Simulation summary

Crystal & Method & Remark & Result \\
\hline
a-Ge–Te–S (39 at.% Ge, 39 at.% Te and 22 at.% S) & DFT-r2SCAN & a learned potential made the glass & DC dielectric constant 20.3 \\
a-Ge–As–Sb–Te (15 at.% Ge, 17 at.% As, 5 at.% Sb and 63 at.% Te) & r²SCAN with HSE06's shift & a learned potential made the glass & refractive index at 1550 nm 4.368 \\
amorphous indium tin zinc oxide (In$_{0.65}$Sn$_{0.24}$Zn$_{0.11}$O$_{1.565}$) & r²SCAN+rVV10 & a learned potential made the glass & mass density (ρ) 6.725 g cm⁻³; Young's modulus of elasticity 116 GPa; average coordination number of the cations 5.60; average distance between bonded atoms 2.125 Å; formation energy relative to the pure elements -1.76 eV atom⁻¹ \\
a-Al-Si-O-N (cation ratio Al:Si = 65:35, N/(N+O) = 0.48) & DFT-r2SCAN & a learned potential made the glass & DC dielectric constant 9.16 \\
a-Sn$_{0.38}$Zn$_{0.25}$Hf$_{0.19}$In$_{0.18}$O$_x$ & DFT-r2SCAN & a learned potential made the glass & DC dielectric constant 15.6 \\
amorphous Al44Hf31Ga25 oxide & DFT-r2SCAN & a learned potential made the glass & DC dielectric constant 12.0 \\
a-Sn$_{0.38}$Zn$_{0.33}$Hf$_{0.29}$O$_x$ & r²SCAN+rVV10 & a learned potential made the glass & mass density (ρ) 7.175 g cm⁻³; Young's modulus of elasticity 122 GPa; average coordination number of the cations 5.51; average distance between bonded atoms 2.060 Å; formation energy relative to the pure elements -2.33 eV atom⁻¹ \\
amorphous Si58C42 at 2.506 g/cm³ & r²SCAN+rVV10 & a learned potential made the glass & Young's modulus of elasticity 198 GPa; average distance between bonded atoms 2.008 Å; formation energy relative to the pure elements 0.265 eV atom⁻¹; p -9.7 GPa \\
a-La$_{0.44}$Si$_{0.36}$Ta$_{0.13}$Al$_{0.07}$O$_x$ & DFT-HSE06 & a learned potential made the glass & calculated electronic gap counting tail states 5.52 eV \\
a-SiB$_3$H (1.892 g/cc) & DFT-r2SCAN & a learned potential made the glass & DC dielectric constant 11.7 \\
amorphous Al61Ti23Hf16 oxide & r²SCAN with HSE06's shift & a learned potential made the glass & calculated Tauc bandgap E$_g$ 4.37 eV; refractive index at 633 nm 1.942 \\
a-Hf$_{0.73}$Y$_{0.19}$Ti$_{0.08}$O$_x$ & r²SCAN with HSE06's shift & a learned potential made the glass & calculated Tauc bandgap E$_g$ 4.35 eV; refractive index at 633 nm 2.100 \\
amorphous Hf66Si34 oxynitride with 31% N & DFT-r2SCAN & a learned potential made the glass & DC dielectric constant 15.0 \\
a-Hf$_{0.73}$Y$_{0.16}$La$_{0.11}$O$_x$ & DFT-r2SCAN & a learned potential made the glass & DC dielectric constant 19.1 \\
amorphous Sb29Ge14Se44Te13 & DFT-r2SCAN & a learned potential made the glass & DC dielectric constant 24.5 \\
a-Ge–As–Te–Se (8 at.% Ge, 19 at.% As, 21.9 at.% Te and 51.1 at.% Se) & DFT-HSE06 & a learned potential made the glass & calculated bandgap energy with band tails omitted 1.85 eV \\
amorphous Si63H37 at 2.088 g/cm³ & r²SCAN with HSE06's shift & a learned potential made the glass; this method failed a lab check: refractive index & refractive index at 633 nm 3.445 \\
amorphous Si66Al34 oxide & a learned potential & - & mass density (ρ) 2.360 g cm⁻³; atom density 70.58 atoms/nm³; average coordination number of the cations 4.066 \\
amorphous silver-gallium-selenium (25 at.% Ag, 25 at.% Ga and 50 at.% Se) & r²SCAN with HSE06's shift & a learned potential made the glass; this method failed a lab check: Tauc gap, between like materials & calculated Tauc bandgap E$_g$ 1.69 eV \\
amorphous La47Sc30Al23 oxide & r²SCAN with HSE06's shift & a learned potential made the glass & calculated Tauc bandgap E$_g$ 5.38 eV; refractive index at 633 nm 2.004 \\
a-Si$_{0.55}$Mg$_{0.36}$Y$_{0.09}$O$_x$ & r²SCAN+rVV10 & a learned potential made the glass & mass density (ρ) 2.969 g cm⁻³; Young's modulus of elasticity 90.8 GPa; average coordination number of the cations 4.56; average distance between bonded atoms 1.872 Å; formation energy relative to the pure elements -3.07 eV atom⁻¹ \\
a-Pb$_{0.26}$Al$_{0.17}$Bi$_{0.12}$Te$_{0.45}$O$_x$ & DFT-r2SCAN & a learned potential made the glass & DC dielectric constant 18.0 \\
amorphous Si93Al7 oxynitride with 34% N & r²SCAN+rVV10 & a learned potential made the glass & mass density (ρ) 2.589 g cm⁻³; Young's modulus of elasticity 130 GPa; average coordination number of the cations 3.96; average distance between bonded atoms 1.681 Å; formation energy relative to the pure elements -2.22 eV atom⁻¹ \\
amorphous Ge31As22S26Se21 & r²SCAN with HSE06's shift & a learned potential made the glass & refractive index at 1550 nm 2.908 \\